* gaseous SeH(NHtBu), name: (tert-butylamido)hydridoselenium: binary-encounter-Bethe (BEB) theory on Hartree-Fock orbitals with an ωB97M-V threshold (remark: not checked against measurements) electron energy at the peak of the ionization cross section 72 eV
* Y adatom on free-standing graphene with a F-passivated six-atom pore (one ring missing), one F on each of the 6 rim atoms, at the saddle point for penetration through the sheet: r2SCAN+rVV10 (remark: the spin state depends on the k-mesh) Hirshfeld moment of Y 0.38 μB, net spin moment 1 μB
* (0001) surface of β-Si$_3$N$_4$ covered with NH$_2$ (6.0 nm⁻²) and NH (6.0 nm⁻²), reaction N-H* + N-Si(NH2)3* → (N)2Si(NH2)2* + NH3 (condensation; following N-H* + SiCl4 → N-SiCl3* + HCl and then N-SiCl3* + NH3 → N-SiCl2(NH2)* + HCl and then N-SiCl2(NH2)* + NH3 → N-SiCl(NH2)2* + HCl and then N-SiCl(NH2)2* + NH3 → N-Si(NH2)3* + HCl; the grafted Si is bonded to one NH of the surface), 1.50 nm² supercell: r2SCAN+rVV10 highest occupied level of the slab (before the step, relative to vacuum) -4.33 eV, lowest unoccupied level of the slab (before the step, relative to vacuum) -0.69 eV, change in the cell's outward dipole (at the transition state, from the surface before the step) 0.40 e Å
* oxygen vacancy near the a-SiO$_2$/β-Ga$_2$O$_3$($\bar{2}$01) interface, 6.1 Å into the β-Ga2O3 from interface 1, total charge 0, reaction: the O vacancy + H2 → 2 H on its cations: HSE06 (remark: one path at one site in one model; the H2 is bound to the site; not checked against measurements) forward barrier 0.06 eV, reverse barrier 1.69 eV, reaction energy (final less initial state) -1.63 eV
* amorphous phase of In-Ga-Zn-O with 1:2:1 cation stoichiometry, Zn atom (bonded to 4 O; to 3 O without the defect; 3.47 Å from the defect) at an O vacancy holding one H (charge +1; as H on metal; the missing O was bonded to 2 Ga and 1 Zn; nearest metals Ga at 1.7 Å, Zn at 2.2 Å, Ga at 2.9 Å, Ga at 3.0 Å and Zn at 3.3 Å): HSE06 on r2SCAN geometries (remark: such values missed their lab check; a learned potential made the glass; includes a lasting rearrangement of the glass) quadrupole coupling C_Q of ⁶⁷Zn 36.0 MHz
* Sn at the Ru(0001)/Ti(0001) coincidence interface, 1.01 nm² of interface per solute atom, supercell with 16:13 surface cells, rotation angle 13.9°, in-plane strains in Ti of 2.2% and 2.2%: r2SCAN (remark: not checked against measurements; an idealized interface, with no sites tried inside the Ti; the conductor would break within itself first) free-surface segregation energy from a substitutional site in bulk Ru (negative if bound) (solute on the Ti fracture surface) -1.63 eV
* the reaction Rh(CH2CHCH2)3* + O* → Rh(CH2CHCH2)2(CH2CHCH)* + OH* on Rh(111) precovered with 10.2 O per nm², 1.57 nm² cell: harmonic transition-state theory on r2SCAN+rVV10//rev-vdW-DF2 (remark: the same calculation in rev-vdW-DF2 missed its lab check on clean surfaces' barriers; an adsorbed state may be short-lived; the slab's lower magnetic state isn't used; may be too fast, as any rise to the separated fragments isn't counted) log10 of the forward rate constant in s⁻¹ (200 °C, per site at unit coverages) -4.5, log10 of the forward rate constant in s⁻¹ (300 °C, per site at unit coverages) -1.4, log10 of the forward rate constant in s⁻¹ (400 °C, per site at unit coverages) 0.8
* diffusion of the pair of substitutional Al and a vacancy on Ta sites along the (10-13) twin boundary in WC-type TaN: PBEsol (remark: not checked against measurements; not relaxed in its magnetic state) segregation energy from the same defect in bulk TaN (negative if bound) -2.91 eV